Calculations on an O vacancy with added 2 H near the interface of amorphous HfO2 on amorphous InGaZn4O7 (0.9 Å into the amorphous InGaZn4O7 from interface 2) with r²SCAN (remark: one site in one model; binding against interstitial H probably comes from the glass's unlike sites, not an attraction; includes a wider rearrangement of the stack; not checked against measurements) yield a binding energy (positive if bound) relative to 2 separate atoms of interstitial H 5.8 Å into the amorphous InGaZn4O7 (Fermi level at mid-gap of amorphous InGaZn4O7) of 1.30 eV.